Simulation summary

## TaNb3V8 (P3m1)
r2SCAN results
remark: metallic, and in good metals electrons carry most of the heat
Pugh's ratio B/G: 4.31
speed of longitudinal sound waves: 5.72 km s⁻¹
shear sound velocity: 2.41 km s⁻¹
average acoustic velocity: 2.72 km s⁻¹
Debye temperature (Θ<sub>D</sub>): 329 K
lower limit of lattice thermal conductivity: 0.96 W m-1 K-1

## MgPd<sub>5</sub>Te (#123)
r2SCAN results
reflectance at a wavelength of 450 nm: 58 %
reflectance at a wavelength of 550 nm: 62 %
reflectance at a wavelength of 633 nm: 66 %
reflectance at a wavelength of 650 nm: 68 %

## YScBrCl2 (C2/m)
HSE06 results
theoretical minimum direct band gap: 1.29 eV
theoretical E<sub>g</sub>^SOC: 1.14 eV

## Mg<sub>8</sub>CuZn<sub>2</sub> (#12)
r2SCAN results
reflectance at a wavelength of 450 nm: 85 %
reflectance at a wavelength of 550 nm: 84 %
reflectance at a wavelength of 633 nm: 82 %
reflectance at a wavelength of 650 nm: 82 %

## HfPdSi (Pnma)
r2SCAN results
ε′(633 nm): 6.9
absorptive part ε<sub>2</sub> of the complex permittivity for 633 nm light: 27

## KBS<sub>2</sub>O<sub>8</sub> (#130)
r2SCAN results
elastic stiffness constant C<sub>11</sub>: 45.1 GPa
elastic stiffness constant C<sub>12</sub>: 12.1 GPa
elastic stiffness constant C<sub>13</sub>: 10.8 GPa
elastic stiffness constant C<sub>33</sub>: 96.8 GPa
elastic stiffness constant C<sub>44</sub>: 16.8 GPa
elastic stiffness constant C<sub>66</sub>: 18.5 GPa

## KTl2F3 (Immm)
r2SCAN shifted to the HSE06 gap results
long-wavelength refractive index: 1.87
electronic contribution to the dielectric constant: 3.51
index of refraction n for 589 nm light: 1.94
long-wavelength birefringence: 0.037
double refraction for 589 nm light: 0.053
Abbe number: 18

## Zr<sub>2</sub>PtGa<sub>8</sub> (#123)
r2SCAN results
unscreened plasma energy of the conduction electrons: 4.96 eV
minimum unscreened ħω_p over polarizations: 3.48 eV
lowest plasmon excitation energy: 14.90 eV
plasmonic FOM (−Re ε/Im ε) at 633 nm: 0.16
solar absorptance of an opaque sample: 34 %
visible light transmittance of a 10 nm film: 22 %

## Fe<sub>5</sub>ZnAl<sub>2</sub> (#139)
r2SCAN results
average QTAIM atomic volume of Fe: 14.2 Å^3
average QTAIM atomic volume of Zn: 12.3 Å^3
average QTAIM atomic volume of Al: 8.1 Å^3

## SrCaMgZn (#216)
r2SCAN results
CIELAB lightness L*: 82
color coordinate a*: -4
CIE b*: 2
chroma (C*<sub>ab</sub>): 4

## CrH<sub>2</sub>P<sub>3</sub>O<sub>10</sub> (#14)
HSE06 results
theoretical VBM–CBM gap: 5.24 eV

## La10S19 (P42/n)
r2SCAN results
energy separation between the two highest valence bands: 0.00 eV

## ZrBi<sub>4</sub> (#121)
r2SCAN+rVV10 results
ratio of absorption cross-section to particle volume for a small sphere suspended in water at wavelengths of 400 to 700 nm: 12 μm²/μm³
ratio of absorption cross-section to particle volume for a small sphere suspended in water at wavelengths of 700 to 1350 nm: 3.8 μm²/μm³

## NiBi<sub>3</sub>Te (#11)
r2SCAN+rVV10 results
ε′(633 nm): 6.3
absorptive part ε<sub>2</sub> of the complex permittivity for 633 nm light: 26

## YFeSb<sub>2</sub> (#129)
r2SCAN results
site-projected magnetic moment of Fe: 3.09 Bohr magnetons

## Sc<sub>8</sub>PTe<sub>3</sub>S<sub>3</sub> (#166)
r2SCAN results
reflectance at a wavelength of 450 nm: 31 %
reflectance at a wavelength of 550 nm: 37 %
reflectance at a wavelength of 633 nm: 41 %
reflectance at a wavelength of 650 nm: 41 %

## Li<sub>3</sub>NdEr<sub>2</sub>Se<sub>6</sub> (#12)
r2SCAN results
remark: 4f levels left out
ΔE<sub>hull</sub>: 4 meV atom⁻¹
mass density: 5.75 g cm⁻³

## Sc<sub>5</sub>Sn<sub>3</sub>P (#193)
r2SCAN results
theoretical E<sub>g</sub>^SOC: 0.00 eV

## Ca2Zn16Al (R3m)
r2SCAN results
imaginary part of the interband dielectric function at 0.5 eV: 153
imaginary part of the interband dielectric function at 0.75 eV: 79
imaginary part of the interband dielectric function at 1 eV: 43
imaginary part of the interband dielectric function at 1.25 eV: 34
imaginary part of the interband dielectric function at 1.5 eV: 35
imaginary part of the interband dielectric function at 2 eV: 36

## Ba2DySbO6 (Fm-3m)
r2SCAN results
bulk modulus: 147 GPa

## La<sub>2</sub>ZrN<sub>2</sub>Se<sub>2</sub> (#139)
r2SCAN results
distance between the nearest zirconium and nitrogen atoms: 2.15 Å
distance between the nearest zirconium and selenium atoms: 2.75 Å
distance between the nearest lanthanum and nitrogen atoms: 2.77 Å

## TaCr (#194)
r2SCAN results
Ta-5d N(E<sub>F</sub>) per eV per Ta atom: 0.38
Cr-3d N(E<sub>F</sub>) per eV per Cr atom: 0.72

## Mg<sub>2</sub>NiP (#38)
r2SCAN results
ε′(633 nm): -4.5
absorptive part ε<sub>2</sub> of the complex permittivity for 633 nm light: 11

## ScPd<sub>4</sub>Pt (#65)
r2SCAN results
Fermi-level density of states g(E<sub>F</sub>) in the presence of SOC: 0.89 per eV per atom